Q: What does HSE06 hybrid DFT give for interstitial H near the interface of GeO2 on Ge(111) (1.5 Å into the amorphous GeO2 from interface 1, bonded to 1 O at charge +1, bonded to 1 O at charge -1) (remark: one site in one model; the H stays a proton, with its electrons on the stack's own atoms; this method missed its lab check)?
A: The Fermi contact coupling of 73Ge at the atom carrying the most spin, charge state 0 is -225.3 MHz.